First-principles data

Formula; Space group; System; Method; Remark; Result
A15 V3Ga; Pm-3n, cubic; shear strain of +5.4% between the [110] and [001] directions; PET-MAD-S 1.6 (machine-learned potential); -; "energy relative to the unstrained structure 5.096 meV/atom; shear component of the stress tensor 2.257 GPa"
HfNi5; Cmmm, orthorhombic; ε_biax = -1.5% in the (100) plane; r²SCAN; -; "energy relative to the unstrained structure 4.180 meV/atom; mean in-plane stress (negative in compression) -4.051 GPa"
CaLaNiCu; Amm2; -3% uniaxial strain along [001]; PET-OMAD-S (machine-learned potential); doubtful: it relaxed to a cell whose proportions differ from the given one's by over 8%; "energy relative to the unstrained structure 2.991 meV/atom; σ (uniaxial, tension positive) -1.602 GPa"
NbAs2; C2/m, monoclinic; +1.5% biaxial strain in (001), no Poisson relaxation; GGA-PBEsol; -; "energy relative to the unstrained structure 8.324 meV/atom; mean in-plane stress (negative in compression) 4.840 GPa"
SrPb2O2I2; C2/m, monoclinic; ε_biax = +2% in the (001) plane; r2SCAN+rVV10; -; "energy relative to the unstrained structure 4.413 meV/atom; mean in-plane stress (negative in compression) 1.252 GPa"
AlInGa2N2As2; Pm, monoclinic; ε_biax = +1.5% in the (001) plane; r²SCAN; -; "energy relative to the unstrained structure 5.088 meV/atom; mean in-plane stress (negative in compression) 3.105 GPa"
alpha-Ti; P63/mmc, hexagonal; shear strain of +3% between the [11-20] and [1-100] directions; PET-OMat-S (machine-learned potential); -; "energy relative to the unstrained structure 3.002 meV/atom; shear component of the stress tensor 1.502 GPa"
ilmenite-type CaSnO3; -; ε_biax = +1% in the (0001) plane; GGA-PBEsol; -; "energy relative to the unstrained structure 2.412 meV/atom; mean in-plane stress (negative in compression) 2.881 GPa"
Na3TeF; Pm-3m, cubic; ε_biax = -0.8% in the (001) plane; r²SCAN; -; "energy relative to the unstrained structure 0.610 meV/atom; mean in-plane stress (negative in compression) -0.613 GPa"
TeO3; R-3c, rhombohedral; uniaxially strained by +2% along [0001]; GGA-PBEsol; -; "energy relative to the unstrained structure 2.745 meV/atom; σ (uniaxial, tension positive) 3.840 GPa"
hexagonal GaP; -; ε_biax = -1.5% in the (11-20) plane; DFT-LDA; -; "energy relative to the unstrained structure 5.538 meV/atom; mean in-plane stress (negative in compression) -2.947 GPa"
InAl3P2As2; R3m; +1% biaxial strain in the (0001) plane; r²SCAN; -; "energy relative to the unstrained structure 2.400 meV/atom; mean in-plane stress (negative in compression) 1.650 GPa"
SnO; Pmn21, orthorhombic; shear strain of +1.2% between the [100] and [001] directions; rVV10; -; "energy relative to the unstrained structure 0.192 meV/atom; shear component of the stress tensor 0.257 GPa"
BaCa3Ge8; R32, rhombohedral; uniaxially strained by -3% along [0001]; r²SCAN; -; "energy relative to the unstrained structure 6.494 meV/atom; σ (uniaxial, tension positive) -2.835 GPa"
zinc-blende AlP; F-43m; -1% biaxial strain in the (110) plane; OFR2; -; "energy relative to the unstrained structure 2.464 meV/atom; mean in-plane stress (negative in compression) -1.817 GPa"
Ba3V2O8; R-3m; -0.5% biaxial strain in the (0001) plane; r2SCAN+SOC; -; "energy relative to the unstrained structure 0.321 meV/atom; mean in-plane stress (negative in compression) -0.654 GPa"